Q: What does HSE06 give for Sr₃MgO₄ (space group Pm3̄m)?
A: The theoretical density is 4.676 g/cm³, the mean NN distance is 2.498 Å, the lattice constant a is 4.996 Å and the average Mg-site bond length (6 nearest neighbors) is 2.498 Å.

Q: What does GGA-PBEsol give for MgTe (space group F4̄3m) (biaxial ε∥ = -0.5%, (110) plane)?
A: The theoretical density is 3.796 g/cm³, the mean NN distance is 2.782 Å, the shortest Te nearest-neighbour distance is 2.782 Å, the first-shell Te bond distance (max.) is 2.786 Å and the out-of-plane strain normal to (110) is 0.498 %.
As measured, unstrained MgTe (wurtzite, P63mc) has a density of 3.85 g/cm³.

Q: What does GGA-PBEsol give for Cd₂BiPS₆ (space group Cmc2₁)?
A: The theoretical density is 4.644 g/cm³, the mean NN distance is 2.307 Å, the lattice constant a is 10.59 Å, the length of lattice vector b is 13.22 Å, the c is 6.712 Å and the S-site bond distance averaged over the first neighbor shell is 2.458 Å.

Q: What does r²SCAN give for Al₃Se₂ (space group R3̄m)?
A: The theoretical density is 4.011 g/cm³, the mean NN distance is 2.698 Å, the lattice constant a is 3.704 Å, the c is 24.96 Å and the average Al-site bond length (6 nearest neighbors) is 2.714 Å.

Q: What does r²SCAN give for MgCdS₂ (space group P3̄m1)?
A: The theoretical density is 4.351 g/cm³, the mean NN distance is 2.665 Å, the lattice constant a is 3.739 Å, the c is 18.99 Å and the average S-site bond length (6 nearest neighbors) is 2.677 Å.

Task: estimate the r²SCAN result for PbPtF₆ (space group R3̄m).
Answer: theoretical density 7.876 g/cm³, mean NN distance 2.045 Å, lattice constant a 7.284 Å, c 7.107 Å and average Pt-site bond length (6 nearest neighbors) 1.950 Å
As measured, PbPtF6 (R-3m) has a density of 7.98 g/cm³ (BaGeF6 type, powder) and a = 7.23, c = 7.07 Å (BaGeF6 type, powder).

Task: estimate the HSE06 result for MgHgZn₃Se₅ (space group Imm2).
Answer: theoretical density 5.433 g/cm³, mean NN distance 2.506 Å, lattice constant a 4.120 Å, length of lattice vector b 4.120 Å, c 29.38 Å and average Hg-site bond length (4 nearest neighbors) 2.653 Å

Task: estimate the GGA-PBEsol result for SnGeBi4Se8 (space group R3m).
Answer: theoretical density 6.356 g/cm³, mean NN distance 2.776 Å, lattice constant a 8.504 Å, c 20.76 Å and Bi-site bond distance averaged over the first neighbor shell 2.912 Å

Q: What does r²SCAN give for Mn₂Hg₂SeTe₃ (space group Cm)?
A: The theoretical density is 6.269 g/cm³, the mean NN distance is 2.695 Å, the lattice constant a is 7.833 Å, the length of lattice vector b is 4.523 Å, the c is 14.78 Å and the β (conventional cell) is 100.2 °.

Q: What does r²SCAN give for Pt₆HfGe₄ (space group P6̄m2)?
A: The theoretical density is 15.06 g/cm³, the mean NN distance is 2.509 Å, the lattice constant a is 7.558 Å, the c is 3.654 Å and the Pt-site bond distance averaged over the first neighbor shell is 2.763 Å.

Q: What does HSE06 give for In₃AlP₂As₂ (space group Cmm2)?
A: The theoretical density is 4.746 g/cm³, the mean NN distance is 2.481 Å, the lattice constant a is 8.310 Å, the length of lattice vector b is 8.339 Å, the c is 5.890 Å and the average Al-site bond length (4 nearest neighbors) is 2.438 Å.

Q: What does r²SCAN give for RbPtF₆ (space group R3̄m)?
A: The theoretical density is 5.122 g/cm³, the mean NN distance is 2.032 Å, the lattice constant a is 7.682 Å, the c is 7.508 Å and the average Pt-site bond length (6 nearest neighbors) is 1.908 Å.

Q: What does r²SCAN give for SrMnInP (space group P4/nmm)?
A: The theoretical density is 4.777 g/cm³, the mean NN distance is 2.788 Å, the lattice constant a is 4.124 Å, the c is 11.79 Å and the average In-site bond length (4 nearest neighbors) is 2.916 Å.

Task: estimate the GGA-PBEsol result for Hg₂Zn₃Se₂STe₂ (space group P1) (P1 configuration, 59% heteroatomic pairs).
Answer: theoretical density 6.599 g/cm³, mean NN distance 2.479 Å, lattice constant a 7.285 Å, length of lattice vector b 8.393 Å and c 9.390 Å

Task: estimate the GGA-PBEsol result for InTaF₆ (space group R3̄) (remark: doubtful).
Answer: theoretical density 3.816 g/cm³, lattice constant a 6.090 Å and c 16.65 Å

Task: estimate the r²SCAN result for CaYFe₂O₅ (space group P4/mmm).
Answer: theoretical density 4.957 g/cm³, mean NN distance 2.080 Å, lattice constant a 3.849 Å, c 7.249 Å and average Ca-site bond length (12 nearest neighbors) 2.850 Å